Simulation summary

silicon (space group Fd-3m), tellurium replacing silicon at the Frank partial dislocation bordering an inserted extra plane, Burgers vector 1/3⟨111⟩, line along ⟨110⟩, fault plane (111), core structure: 5/7 ring, with every atom fourfold, one defect per 15.4 Å of line by DFT-r2SCAN (remark: not checked against measurements) => core-site defect level (+1/0) above bulk Ev 0.36 eV, bulk defect level (+2/+1) above Ev 0.42 eV, bulk defect level (+1/0) above Ev 0.67 eV
near-interfacial V_O in an amorphous Al2O3/InGa3Zn2O8 bilayer, both layers amorphous, 0.3 Å into the amorphous InGa3Zn2O8 from interface 1, total charge 0, reaction: the O vacancy + H2 → 2 H on its cations by RPBE (remark: one path at one site in one model; not checked against measurements) => forward activation energy 1.35 eV
Si adlayer on the Ru(10-11) surface, periodic surface cell of 0.93 square nanometres by rev-vdW-DF2 => adlayer formation energy per adsorbate at 17.3/nm², with gaseous SiH4 and H2 as reference states -1.13 eV, adlayer formation energy per adsorbate at 19.4/nm², with gaseous SiH4 and H2 as reference states -1.00 eV
clean tungsten (110) surface, reaction Hf(NO3)4 → HfN4O12* (with its ring open) at a full inhibitor layer of butanethiol (bound by BuSH → C4H9* + S* + ½ H2; 2.7 per nm²), less one molecule per cell,, 1.48 nm² surface unit cell, gas-phase pressure of 10 Pa by transition-state theory on optB88-vdW//r2SCAN+rVV10 (remark: not checked against measurements; a higher saddle may lie on the way; an upper limit; with estimated vibrations) => log10 of the fraction of impinging molecules that react at 250 °C 0.0
TiO2(110) (rutile, initially clean) + 2.6 HBr(ads) per nm², in-plane supercell area: 1.15 nm2 by r2SCAN+rVV10 (remark: sensitive to the slab's thickness) => average Bader charge, before surface modification, on surface O atoms that receive 1 added H -1.04 e, final-state mean Bader charge of surface oxygen bonded to 1 added H -1.23 e, initial mean bond distance to back-bonded Ti neighbors, intact bonds, for surface O that takes up 1 added H 1.818 Å, mean O–Ti back-bond length after modification, intact back bonds of surface O bonded to 1 added H 1.998 Å
wurtzite AlN alloyed with Sc at 25% of cation sites, with Sc filling contiguous (0001) planes in turn, Al36Sc12N48 supercell, cell shape and volume relaxed to zero stress by r2SCAN+rVV10 => a-axis lattice constant 3.193 Å, c-axis lattice constant 5.127 Å
gas-phase dissociative ionization e⁻ + Zr(NH2)3(NMe2) → Zr(NH2)2(NMe2)⁺ + NH2 + 2 e⁻ by ωB97M-V//ωB97X-D3(BJ) (remark: not checked against measurements) => thermochemical reaction threshold ΔE(0 K) 9.76 eV
decomposition of chemisorbed or physisorbed CHOH to surface-bound HCO and H on Al/Co-terminated CoAl(110) by harmonic transition-state theory on rev-vdW-DF2 (remark: this method missed its lab check on barriers) => log10(kf/s⁻¹) at 200 °C 8.9, log10(kf/s⁻¹) at 300 °C 9.8, log10(kf/s⁻¹) at 400 °C 10.4, log10 of the reverse rate coefficient in s⁻¹ per surface site at 300 °C, for unit coverages of the reacting species -1.0
gas-phase dissociation AlBr3(OMe2)⁺ → AlBr3 + Me2O⁺ by ωB97M-V//ωB97X-D3(BJ) (remark: not checked against measurements) => fragmentation energy at 0 K 1.76 eV
a-HfO2 slab with 6.7 surface OH per nm², reaction Mo(CO)6 → Mo(CO)5* + CO, 1.19 nm² surface unit cell, gas-phase pressure of 10 Pa by transition-state theory on rev-vdW-DF2//r2SCAN+rVV10 (remark: this method missed its lab check on sticking probabilities; one patch of a glass that a learned potential made) => Arrhenius activation energy of the reaction from the adsorbed state at 250 °C 1.11 eV, common logarithm of the forward reaction rate coefficient (per second, from the adsorbed state) at 250 °C 2.1, decadic logarithm of the reverse reaction rate constant, k in s⁻¹, at 250 °C 7.9, log10 of the fraction of impinging molecules that react at 250 °C -10.4
a-SiO2 slab with 4.1 surface OH per nm², tetrakis(dimethylamido)titanium adsorbed, 1.45 nm² periodic slab model by HSE06-D3(BJ)//r2SCAN+rVV10 (remark: not checked against measurements; one patch of a glass that a learned potential made; the slab has a lower form) => E_ads of the molecule (negative = bound) -1.28 eV
In/Sb co-substituted anatase TiO2 with 2 In and 2 Sb on the Ti sublattice per 8 f.u., space group P2221, fully optimized lattice, most stable atomic arrangement found by r2SCAN+rVV10 (remark: not checked against measurements) => avg. bond distance for In 2.129 Å, In effective coordination number 6, avg. bond distance for Ti 1.951 Å, Ti effective coordination number 5.8, avg. bond distance for Sb 1.983 Å, Sb effective coordination number 6